Relaxed structures from a DFT study of Ni on In's site at the In core of the 90° Shockley partial in InP (F-43m)

They can include metastable forms and reference structures, such as a clean host or a free molecule. Learned potentials proposed many of the starting structures, and made any amorphous part.

The defect in the dipole's cell (In287NiP288, charge +3, net moment 2 μB), relaxed in r2SCAN:
576
Lattice="20.4103 -20.5032 0.021 22.9027 20.5032 -0.0398 0 0 16.707" pbc="T T T"
P 11.415 -10.687 0.023
P 28.303 -7.25 -0.001
In 8.983 -6.356 0.017
In 30.703 -6.414 0.021
P 30.784 -3.851 0.007
P 37.708 -3.922 -0.003
P 8.929 -3.775 0.02
In 3.996 -2.983 0.009
P 3.673 -0.429 0.015
In 8.465 0.482 0.024
In 14.929 0.657 0
P 36.892 2.931 -0.01
P 7.96 3.001 -0.002
In 17.329 3.899 -0.012
P 31.876 6.35 0.037
P 17.403 6.432 0
P 24.585 6.421 -0.011
In 34.304 7.23 -0.007
In 19.811 7.278 -0.009
In 27.012 7.267 -0.003
P 12.652 9.816 -0.01
P 19.832 9.827 0
P 27.057 9.832 -0.008
In 15.048 10.647 0.03
In 22.233 10.693 -0.012
In 29.479 10.688 0.006
P 22.194 13.252 -0.017
P 29.47 13.262 -0.013
In 17.403 14.035 -0.007
In 24.6 14.106 -0.022
In 19.657 17.496 -0.034
In 31.86 3.771 0.109
P 15.014 13.189 0.086
In 33.192 -3.079 0.287
P 33.944 -0.61 0.901
P 36.02 -0.625 1.74
In 11.537 0.661 1.928
In 12.661 -6.349 2.036
P 12.726 -3.756 1.953
In 15.224 -3.005 2.049
P 30.033 -0.492 2.002
P 22.897 -0.43 2.043
In 25.353 0.446 1.984
In 40.902 0.447 2.026
In 6.754 3.918 2.048
In 9.052 7.309 2.028
In 23.25 17.514 2.045
P 22.918 20.066 2.021
P 17.651 -17.51 2.084
In 20.062 -16.653 2.087
P 19.925 -14.099 2.09
P 27.084 -14.049 2.07
In 15.032 -13.28 2.097
In 22.328 -13.245 2.087
P 15.035 -10.696 2.091
P 22.289 -10.687 2.086
P 29.449 -10.66 2.074
In 31.856 -9.873 2.088
In 10.208 -9.795 2.114
In 17.462 -9.839 2.093
In 24.685 -9.822 2.084
P 17.511 -7.264 2.093
P 24.718 -7.266 2.082
P 31.848 -7.342 2.091
P 10.226 -7.202 2.104
In 19.941 -6.417 2.086
In 27.115 -6.411 2.082
P 20.082 -3.85 2.084
P 27.218 -3.854 2.072
P 5.259 -3.812 2.106
In 36.524 -3.137 2.1
In 22.513 -2.977 2.073
In 29.617 -3.032 2.089
In 7.675 -2.915 2.128
P 15.732 -0.458 2.087
In 4.881 0.439 2.106
In 18.189 0.437 2.069
P 4.413 2.971 2.071
P 18.455 2.982 2.07
P 25.681 2.991 2.056
P 11.361 3.153 2.062
In 35.551 3.707 2.078
In 28.146 3.819 2.068
In 20.873 3.858 2.068
In 13.763 3.953 2.12
P 35.509 6.305 2.068
P 20.984 6.41 2.079
P 28.228 6.386 2.078
P 13.825 6.476 2.084
In 30.667 7.224 2.129
In 16.234 7.277 2.096
In 23.394 7.282 2.078
P 16.244 9.816 2.113
P 23.434 9.84 2.078
P 30.698 9.808 2.094
In 18.638 10.671 2.091
In 25.847 10.698 2.078
P 18.596 13.221 2.091
P 25.826 13.262 2.069
In 20.984 14.092 2.073
In 28.242 14.124 2.075
P 20.862 16.648 2.054
In 34.231 -6.526 2.221
P 7.375 -0.356 2.19
P 33.03 2.881 2.248
P 34.173 -3.991 2.41
In 32.344 0.414 2.643
P 12.343 -0.5 3.999
P 39.612 -0.431 4.049
In 28.805 0.427 4.036
In 37.118 0.426 3.988
In 11.594 -2.991 4.117
P 26.408 -0.435 4.127
In 1.196 0.431 4.141
P 36.867 2.968 4.145
In 39.31 3.834 4.127
In 24.477 3.854 4.147
P 10.242 6.549 4.135
P 24.464 16.653 4.139
In 19.659 17.531 4.13
P 21.248 -17.526 4.179
In 23.638 -16.66 4.182
P 16.284 -14.108 4.181
P 23.514 -14.109 4.179
In 18.705 -13.254 4.179
In 25.897 -13.238 4.177
P 11.417 -10.698 4.194
P 18.678 -10.69 4.178
P 25.855 -10.691 4.174
In 28.245 -9.851 4.165
In 13.832 -9.796 4.174
In 21.092 -9.837 4.176
P 21.134 -7.274 4.173
P 28.248 -7.314 4.17
P 13.858 -7.205 4.157
In 30.66 -6.578 4.184
In 16.304 -6.387 4.176
In 23.542 -6.408 4.171
In 9.02 -6.287 4.196
P 30.639 -4.058 4.162
P 37.721 -3.893 4.2
P 16.413 -3.807 4.177
P 23.672 -3.848 4.164
P 9.047 -3.672 4.199
In 3.963 -2.991 4.181
In 18.885 -2.989 4.168
In 26.08 -2.984 4.159
P 3.624 -0.44 4.154
P 19.27 -0.441 4.192
In 21.731 0.437 4.151
In 14.691 0.475 4.218
P 29.338 2.945 4.18
P 14.926 3.008 4.157
P 22.045 2.985 4.154
P 7.859 3.112 4.162
In 17.327 3.867 4.168
In 10.202 4.035 4.179
P 31.871 6.341 4.241
P 17.403 6.411 4.179
P 24.595 6.415 4.159
In 34.306 7.215 4.162
In 12.647 7.328 4.168
In 19.806 7.267 4.169
In 27.02 7.271 4.162
P 19.83 9.817 4.174
P 27.07 9.84 4.162
P 12.644 9.856 4.172
In 15.056 10.637 4.21
In 22.229 10.686 4.167
In 29.493 10.709 4.174
P 22.187 13.242 4.16
P 29.503 13.294 4.159
In 17.407 14.056 4.185
In 24.59 14.096 4.154
In 31.842 3.762 4.331
P 15.036 13.17 4.262
In 8.361 0.605 4.383
In 32.927 -3.115 4.487
P 32.243 -0.628 5.125
In 10.835 0.648 5.681
P 30.161 -0.627 5.944
P 36.143 -0.497 6.132
In 40.864 0.433 6.147
In 29.58 -3.122 6.237
In 25.302 0.458 6.24
P 25.653 3 6.249
P 11.422 3.082 6.18
In 20.879 3.849 6.249
In 28.105 3.847 6.24
In 13.79 3.932 6.225
P 13.832 6.463 6.24
In 9.044 7.335 6.234
In 23.396 7.269 6.249
P 25.806 13.237 6.242
In 20.986 14.102 6.246
In 28.218 14.088 6.241
P 20.855 16.66 6.223
In 23.245 17.524 6.225
P 22.911 20.078 6.192
P 17.623 -17.52 6.262
In 20.041 -16.666 6.269
P 19.914 -14.109 6.271
P 27.082 -14.054 6.283
In 22.319 -13.255 6.272
In 15.075 -13.232 6.271
P 15.05 -10.66 6.265
P 22.282 -10.697 6.267
P 29.446 -10.637 6.264
In 10.209 -9.801 6.281
In 17.476 -9.822 6.264
In 24.679 -9.833 6.266
In 31.854 -9.848 6.286
P 17.518 -7.253 6.258
P 24.707 -7.279 6.262
P 31.849 -7.315 6.296
P 10.226 -7.21 6.279
In 12.663 -6.353 6.272
In 19.946 -6.411 6.26
In 27.107 -6.444 6.264
P 5.212 -3.858 6.263
P 27.185 -3.891 6.257
P 12.732 -3.759 6.285
P 20.081 -3.847 6.254
In 7.616 -2.958 6.267
In 15.224 -2.962 6.294
In 22.511 -2.979 6.253
In 36.52 -3.043 6.273
P 7.051 -0.452 6.32
P 22.87 -0.431 6.256
In 4.668 0.427 6.302
In 18.102 0.437 6.297
P 4.385 2.977 6.264
P 18.462 2.975 6.256
In 35.648 3.833 6.276
In 6.735 3.907 6.271
P 20.986 6.403 6.255
P 28.214 6.406 6.26
P 35.56 6.394 6.252
In 30.651 7.247 6.305
In 16.235 7.278 6.269
P 16.246 9.817 6.296
P 23.429 9.827 6.253
P 30.692 9.822 6.269
In 18.643 10.665 6.263
In 25.842 10.676 6.251
P 18.605 13.212 6.264
In 34.243 -6.512 6.365
P 15.627 -0.408 6.394
P 33.221 2.937 6.428
P 34.199 -3.971 6.481
In 33.855 0.463 6.814
P 10.674 -0.448 8.023
P 26.607 -0.428 8.248
In 29.106 0.436 8.184
In 37.386 0.4 8.168
P 21.136 -7.269 8.348
In 23.545 -6.403 8.349
P 23.683 -3.84 8.34
In 11.286 -2.955 8.281
In 26.092 -2.959 8.337
P 39.783 -0.448 8.281
In 21.693 0.439 8.342
P 36.892 2.931 8.345
P 7.948 2.977 8.314
P 22.033 2.982 8.346
P 29.374 2.975 8.306
P 14.938 3.128 8.336
In 39.308 3.844 8.326
In 17.354 3.901 8.343
In 24.463 3.862 8.34
In 10.265 3.965 8.254
P 24.58 6.416 8.346
P 10.25 6.491 8.302
In 34.304 7.229 8.345
In 12.649 7.298 8.325
In 19.821 7.284 8.345
P 12.651 9.827 8.338
P 27.047 9.82 8.346
In 22.236 10.694 8.341
P 29.444 13.235 8.337
P 22.19 13.251 8.336
In 17.405 14.04 8.348
In 24.594 14.101 8.331
P 24.473 16.66 8.314
In 19.659 17.498 8.321
P 21.244 -17.526 8.364
In 23.633 -16.659 8.376
P 16.286 -14.099 8.363
P 23.522 -14.103 8.365
In 18.706 -13.248 8.361
In 25.9 -13.207 8.368
P 11.415 -10.688 8.374
P 18.677 -10.684 8.355
P 25.879 -10.659 8.359
In 13.835 -9.811 8.363
In 21.091 -9.832 8.354
In 28.273 -9.801 8.358
P 28.304 -7.251 8.357
P 13.877 -7.228 8.355
In 8.953 -6.394 8.367
In 16.321 -6.41 8.355
In 30.705 -6.416 8.374
P 30.786 -3.853 8.359
P 37.71 -3.918 8.351
P 8.868 -3.827 8.364
P 16.451 -3.842 8.356
In 3.978 -2.988 8.36
In 18.904 -2.998 8.351
P 19.256 -0.45 8.375
P 3.611 -0.441 8.44
In 1.164 0.426 8.365
In 8.239 0.416 8.383
P 31.876 6.349 8.39
P 17.42 6.439 8.354
In 27.007 7.258 8.352
P 19.837 9.832 8.354
In 15.048 10.654 8.384
In 29.468 10.667 8.36
P 15.015 13.196 8.44
In 14.559 0.63 8.487
In 31.86 3.769 8.461
In 33.193 -3.079 8.64
P 33.946 -0.609 9.253
In 11.825 0.681 9.948
P 36.021 -0.625 10.093
In 25.362 0.446 10.336
P 17.647 -17.511 10.445
P 19.922 -14.099 10.448
P 27.102 -14.088 10.439
In 22.324 -13.243 10.45
P 15.034 -10.699 10.45
P 22.288 -10.687 10.442
P 29.451 -10.671 10.438
In 31.856 -9.875 10.442
In 17.462 -9.844 10.445
In 24.684 -9.82 10.444
P 17.516 -7.273 10.444
P 24.719 -7.265 10.437
P 31.847 -7.343 10.445
In 19.944 -6.423 10.439
In 27.116 -6.411 10.438
In 12.648 -6.303 10.415
P 20.088 -3.859 10.437
P 27.22 -3.855 10.425
P 12.697 -3.691 10.351
In 15.214 -2.967 10.415
In 22.515 -2.98 10.426
In 29.619 -3.034 10.442
P 30.036 -0.493 10.353
P 22.912 -0.435 10.396
In 40.892 0.446 10.398
P 4.436 2.967 10.433
P 18.44 2.974 10.442
P 25.682 2.991 10.413
P 11.418 3.145 10.353
In 35.549 3.707 10.431
In 28.147 3.819 10.423
In 6.798 3.868 10.397
In 20.859 3.85 10.433
In 13.785 4.013 10.413
P 35.507 6.305 10.422
P 20.979 6.404 10.437
P 28.228 6.385 10.433
P 13.836 6.526 10.433
In 9.064 7.296 10.4
In 16.248 7.295 10.442
In 23.387 7.277 10.435
P 23.429 9.835 10.433
P 30.698 9.805 10.448
In 18.645 10.678 10.444
In 25.842 10.691 10.432
P 18.598 13.226 10.446
P 25.817 13.255 10.422
In 20.986 14.093 10.429
In 28.233 14.112 10.426
P 20.861 16.649 10.411
In 23.25 17.512 10.405
P 22.904 20.062 10.415
In 20.057 -16.653 10.454
In 15.03 -13.282 10.452
In 10.21 -9.797 10.466
P 10.226 -7.206 10.451
P 5.242 -3.823 10.454
In 36.524 -3.137 10.455
In 7.659 -2.944 10.485
P 15.629 -0.427 10.542
In 4.876 0.432 10.505
In 18.093 0.435 10.463
In 30.667 7.222 10.483
P 16.25 9.83 10.466
In 34.231 -6.526 10.576
P 7.389 -0.382 10.635
P 33.03 2.881 10.601
P 34.172 -3.99 10.764
In 32.347 0.414 10.995
In 37.109 0.426 12.344
P 39.598 -0.435 12.411
P 11.761 -0.236 12.376
In 28.812 0.428 12.387
P 21.268 -17.524 12.537
In 23.662 -16.661 12.541
P 16.281 -14.111 12.534
P 23.521 -14.111 12.536
In 18.701 -13.255 12.534
In 25.908 -13.249 12.53
P 11.416 -10.696 12.549
P 18.677 -10.693 12.531
P 25.859 -10.7 12.528
In 28.248 -9.855 12.524
In 13.827 -9.79 12.527
In 21.09 -9.839 12.53
P 21.137 -7.278 12.525
P 28.248 -7.318 12.526
P 13.856 -7.196 12.511
In 30.66 -6.58 12.54
In 16.309 -6.398 12.524
In 23.543 -6.407 12.523
In 9.017 -6.313 12.543
P 30.639 -4.06 12.516
P 16.418 -3.826 12.518
P 23.677 -3.85 12.515
P 9.03 -3.712 12.542
In 3.975 -2.999 12.54
In 18.887 -3.003 12.518
In 26.084 -2.983 12.511
In 11.51 -2.844 12.479
P 19.295 -0.458 12.517
P 26.418 -0.436 12.478
In 1.215 0.434 12.519
In 21.747 0.436 12.497
P 29.341 2.945 12.534
P 14.852 3.01 12.493
P 22.042 2.983 12.513
P 36.862 2.967 12.501
P 7.981 3.064 12.504
In 17.271 3.848 12.52
In 39.304 3.831 12.484
In 24.475 3.854 12.503
In 10.33 3.972 12.522
P 17.385 6.396 12.531
P 24.592 6.414 12.515
P 10.271 6.499 12.491
In 34.306 7.217 12.517
In 12.653 7.335 12.527
In 19.791 7.257 12.524
In 27.018 7.269 12.517
P 19.825 9.809 12.528
P 27.066 9.838 12.517
P 12.645 9.86 12.529
In 22.225 10.681 12.523
In 29.489 10.704 12.527
P 22.188 13.239 12.516
P 29.496 13.286 12.511
In 17.406 14.054 12.54
In 24.591 14.094 12.511
P 24.472 16.652 12.496
In 19.658 17.528 12.487
P 37.72 -3.896 12.556
P 3.653 -0.446 12.555
In 14.337 0.506 12.574
P 31.871 6.342 12.596
In 15.058 10.636 12.564
P 15.035 13.169 12.618
In 8.639 0.605 12.719
In 31.844 3.763 12.685
In 32.926 -3.116 12.842
P 32.244 -0.629 13.479
P 30.162 -0.627 14.298
Ni 11.063 0.628 14.269
P 36.136 -0.5 14.487
In 40.859 0.433 14.5
P 11.35 2.845 14.541
P 22.905 20.073 14.545
P 17.627 -17.52 14.614
In 20.045 -16.666 14.619
P 19.912 -14.109 14.623
P 27.107 -14.078 14.621
In 22.317 -13.254 14.622
In 15.073 -13.235 14.623
P 15.051 -10.665 14.611
P 22.281 -10.696 14.62
P 29.453 -10.657 14.616
In 31.855 -9.852 14.645
In 10.212 -9.797 14.639
In 17.477 -9.828 14.617
In 24.677 -9.83 14.612
P 17.524 -7.262 14.606
P 24.706 -7.277 14.614
P 10.228 -7.204 14.633
In 19.95 -6.418 14.611
In 27.106 -6.441 14.616
In 12.653 -6.318 14.609
P 20.09 -3.856 14.601
P 27.184 -3.889 14.611
P 5.245 -3.836 14.623
P 12.706 -3.714 14.598
In 29.58 -3.121 14.59
In 7.666 -2.975 14.62
In 15.211 -3.002 14.625
In 22.518 -2.982 14.603
In 36.518 -3.046 14.627
P 15.611 -0.441 14.581
P 22.891 -0.436 14.597
In 4.84 0.436 14.626
In 18.116 0.432 14.58
In 25.317 0.459 14.59
P 4.447 2.976 14.604
P 18.433 2.974 14.604
P 25.66 3.001 14.601
In 20.861 3.847 14.599
In 28.11 3.85 14.594
In 35.645 3.834 14.631
In 6.811 3.878 14.612
In 13.662 3.876 14.55
P 13.801 6.417 14.6
P 20.979 6.402 14.609
P 28.217 6.409 14.613
P 35.557 6.394 14.607
In 16.205 7.249 14.617
In 9.068 7.311 14.581
In 23.391 7.27 14.603
P 23.431 9.829 14.608
P 30.694 9.827 14.624
In 18.632 10.651 14.616
In 25.846 10.684 14.606
P 18.601 13.201 14.618
P 25.82 13.248 14.597
In 20.983 14.096 14.6
In 28.236 14.102 14.599
P 20.858 16.655 14.578
In 23.248 17.521 14.58
P 31.848 -7.319 14.652
In 34.242 -6.515 14.72
P 7.311 -0.424 14.654
In 30.653 7.252 14.66
P 16.234 9.793 14.65
P 34.197 -3.974 14.837
P 33.219 2.937 14.783
In 33.851 0.462 15.17
P 11.031 -0.261 16.369
In 29.106 0.437 16.54
In 37.381 0.4 16.519
In 11.342 -2.85 16.629
P 39.777 -0.452 16.63
P 26.607 -0.427 16.605
In 10.297 3.935 16.578
P 21.26 -17.526 16.703
In 23.653 -16.661 16.706
P 16.286 -14.099 16.714
P 23.526 -14.104 16.706
In 18.706 -13.246 16.714
In 25.902 -13.204 16.691
P 18.676 -10.683 16.71
P 25.879 -10.656 16.699
In 13.837 -9.816 16.704
In 21.09 -9.831 16.707
In 28.273 -9.799 16.699
P 21.134 -7.268 16.705
P 13.881 -7.235 16.675
In 16.325 -6.419 16.698
In 23.544 -6.402 16.703
P 16.458 -3.849 16.688
P 23.683 -3.839 16.695
In 18.912 -3.003 16.692
In 26.091 -2.957 16.692
P 19.278 -0.454 16.668
In 1.206 0.429 16.682
In 21.712 0.439 16.672
P 22.037 2.984 16.687
P 29.375 2.976 16.66
P 14.875 3.141 16.684
In 39.308 3.845 16.676
In 24.467 3.867 16.687
P 10.259 6.466 16.659
In 12.648 7.287 16.686
P 24.488 16.666 16.667
